## interstitial H in amorphous In-Sn oxide (In:Sn = 9:1), charge +1, as a hydroxyl whose O is bonded to In at 2.18 Å, In at 2.25 Å, In at 2.26 Å, with the next O 1.44 Å from H
r²SCAN results
remark: a learned potential made the glass; this method's wavenumbers just missed their lab check
O-H stretching mode frequency (harmonic): 2433 cm-1
O–H bond distance: 1.031 Å
Bader atomic charge of H: 0.62 e

## aqueous oxidation of the Si-H bond of Si-H on the dimer of a nine-atom cage cut from Si(100) and capped with H (a cluster model of silicon) by ClO⁻, with 3 extra water molecules treated explicitly, 1 mol L⁻¹ etchant, oxidation via a multistep mechanism
ωB97M-V/C-PCM//B3LYP-D4 results
remark: this method missed its lab check; the change with temperature is unreliable; only the oxidant's O transfer was searched, and its Cl transfer may be much faster
log10 of the pseudo-first-order Eyring rate constant per bond in s⁻¹ at 80 °C and 1 mol/L etchant: -1.7

## O/Ru(0001) at θ = 1/4 ML, hcp hollow sites, (2×2), gain peak (mostly the antisymmetric C-H stretch of CH3 bonded to In) in the infrared difference spectrum (after less before, reacting groups only, field normal to the surface, 20 cm-1 line width) of the step InMe3 → InMe2* + Me*, 1.0 nm² per periodic cell
r2SCAN+rVV10 results
remark: such values missed their lab check in r2SCAN+rVV10; the product may have lower forms
harmonic vibrational frequency: 3136 cm-1

## reaction HF* → F* + H* on Si-terminated MnP-type RhSi(011) (axes b < a < c) precovered with 17.7 F per nm², slab cell with a surface area of 1.58 nm²
RPBE//rev-vdW-DF2 results
remark: the layer has a lower arrangement that the search missed; the surface itself rearranges; the layer rearranges into a lower form than its reference; may include a further rebuilding of the surface; the clean surface was searched harder than the layer; only an estimate, as no saddle converged; a reactant or product has no intact minimum
TS energy shift, covered minus clean surface, gas-referenced: 1.40 eV

## amorphous InGaZnO4 with 6.9 OH per nm², band of the bend of OH bonded to Ga and Si (the lower in wavenumber of 2 such; one mode per cell) at the reacting site after the step O-SiH2(NHtBu)* + H2O → O-SiH2(OH)* + tBuNH2 (earlier: SiH2(NHtBu)2 binds at O-H and loses NHtBu as tBuNH2), 1.2 nm² cell
rev-vdW-DF2 results
remark: such values missed their lab check in r2SCAN+rVV10; one small patch, and a learned potential made the glass; the product may have lower forms; less sure, as it couples to atoms that were held
harmonic vibrational frequency: 418 cm-1

## otherwise H-covered Si(001)-2×1, with its top layer of Ge, reaction GeH2C4H9* → GeH3* + CH2C(CH3)2(g) (β-hydride elimination; the group's β H atom goes to the Ge atom that bore the alkyl) at the two atoms of one dimer (Ge-GeH2C4H9 and Ge-H), A_cell = 2.36 nm²
transition-state theory on HSE06-D3(BJ)//r2SCAN+rVV10 with a CCSD(T) cluster correction results
remark: not checked against measurements
log₁₀ k at 400 °C (barrier crossing, k in s⁻¹): -13.3
log₁₀ k at 600 °C (barrier crossing, k in s⁻¹): -7.1
log₁₀ k at 800 °C (barrier crossing, k in s⁻¹): -3.2
log₁₀ k at 1000 °C (barrier crossing, k in s⁻¹): -0.6

## bixbyite In2O3 [Ia-3], Hf on In's site next to interstitial F, charge 0, on the In site with 6 O at 2.13 to 2.23 Å, atom: Hf with 6 O at 2.06 to 2.19 Å and 1 F at 2.10 Å, part of the defect
PBEsol ΔSCF on r2SCAN geometries results
remark: such values missed their lab check, which had only other elements; the frozen core may make Hf's shifts 10 to 20% too large
Hf 4f XPS chemical shift vs. Hf on the In site (q = +1): -0.33 eV

## polar tetragonal (P4mm) PbZr0.5Ti0.5O3(001) slab between the (001) faces of two short-circuited iridium electrodes, 17 cation planes thick, ending in (Zr,Ti)O2, ordered alloy, fcc Ir strained to fit the film, abrupt single-domain model, planes counted from the interface that the polarization points away from
r2SCAN+rVV10 results
remark: not checked against measurements
polar cation–anion offset (out of plane, cation plane no. 1): 0.25 Å
polar cation–anion offset (out of plane, cation plane no. 2): 0.40 Å
polar cation–anion offset (out of plane, cation plane no. 3): 0.31 Å
polar cation–anion offset (out of plane, cation plane no. 4): 0.42 Å
polar cation–anion offset (out of plane, cation plane no. 5): 0.32 Å
polar cation–anion offset (out of plane, cation plane no. 6): 0.42 Å

## Mo [Im-3m], adsorbed atomic Si on the (110) surface, unreconstructed, with the step along [1-11], on the vicinal (5 4 -1) surface with terraces 11.5 Å wide, one Si per 8.1 Å of step, with Si in the terrace's middle, bonded to 4 Mo of the terrace
GGA-PBEsol results
vertical distance above the unrelaxed terrace plane: 1.70 Å
minimum Si-Mo distance: 2.42 Å

## fluorinated monoclinic ZrO2(-111), with 18.0 F per nm², ligand transfer F* + Ga(CH3)3 → CH3* + GaF(CH3)2, which hands CH3 to a top Zr atom (originally bonded to 5 F and 3 O), 1.33 nm² cell
rev-vdW-DF2//r2SCAN+rVV10 results
remark: not checked against measurements; the starting site has a lower form; the surface is metastable, as it has a lower form
reactant adsorption energy before reaction (negative means binding): -0.41 eV
reaction energy at infinite separation of both reactants and products: 0.94 eV
reaction energy from the separated reactants to the adsorbed products, before desorption: -0.31 eV
energy to desorb the gaseous product: 1.24 eV

## monoclinic hafnium oxide, Si–Si complex (Si_Hf–Si_Hf), charge -1, spin 1/2, about C1 symmetry, nucleus: O with 3 Hf at 2.09 to 2.15 Å, 2.75 Å from the atom with the most spin
PBEsol on HSE06 geometries results
remark: this charge is never the stable one
isotropic hyperfine parameter a for ¹⁷O: -53.6 MHz
anisotropic ¹⁷O hyperfine coupling constant b (A∥ = a + 2b): -6.72 MHz
electric quadrupole interaction constant eQV_zz/h of O-17: 0.36 MHz
net spin within the atom's Voronoi cell: 0.068 electrons

## SiO2(101) (α-cristobalite, OSiMe3: 2.4 nm⁻², OH: 2.4 nm⁻²), F atom (in F3S; bonded to S; F-S 1.59 Å) of reacted SF4 (split into CH3F3S (with CH3 from the slab, with no bond to the surface) and F (on Si)), coverage = 0.61/nm2
r2SCAN ΔSCF on r2SCAN+rVV10 geometries results
remark: not checked against measurements; one of several forms of this termination; other products may be lower
F 1s core-level shift vs. the mean of the 4 F atoms bonded to S in gas-phase SF4: -1.54 eV
initial-state term of the F 1s core-level binding-energy shift relative to F with an S neighbour in gaseous SF4, averaged over 4 such atoms: -0.64 eV
final-state component of the F 1s core-level shift (CLS) vs. F bonded to S in gas-phase SF4, mean of 4 such atoms: -0.90 eV

## hydroxyl-covered (0001) face of alpha-Al2O3 bearing 15.3 bridged OH groups per square nanometre, C atom (in C4H10AlO; bonded to 2 H, C and Al) of the adsorbed product of the step O-AlEt2* + H2O2 → O-AlEt(OEt)* + H2O (earlier: AlEt3 monomer binds at O-H and loses Et as C2H6), coverage = 0.73/nm2
HSE06 ΔSCF on r2SCAN+rVV10 geometries results
remark: its lab check passed, but had no case like this; the product may have lower forms
C 1s BE (vs. E_vac of the adsorbate-free surface, one-point calibration to experiment): 287.74 eV

## one hydrogen atom introduced into the amorphous W64B20N16 structure, averaged over structural models, ZPE neglected
PBEsol on rescaled r2SCAN geometries results
remark: not checked against measurements; a learned potential made the glass
E_sol (most stable site, per atom, vs. H2 gas): -0.22 eV

## cobalt [P63/mmc], free-standing (0001) nanofilm (thickness 1.19 nm), 6-atomic-layer slab, ordered H adsorption on the top side at a coverage of 9.6 × 10¹⁴ atoms/cm²
r2SCAN on rescaled PBEsol geometries results
remark: not checked against measurements
adsorption energy per H atom relative to ½ H2 (negative = bound, no ZPE): -0.49 eV

## the aqueous equilibrium [RuBr(H2O)5]²⁺ + Br⁻ ⇌ [RuBr2(H2O)4]⁺ + H2O
ωB97M-V/SMD//B3LYP-D4 with no outer waters results
remark: this method missed its lab check; the method's mean absolute error on like measurements is 9.3 log units
lg K for complex formation at 25 °C: 10.6
standard Gibbs free energy of reaction at 25 °C: -60.5 kJ mol⁻¹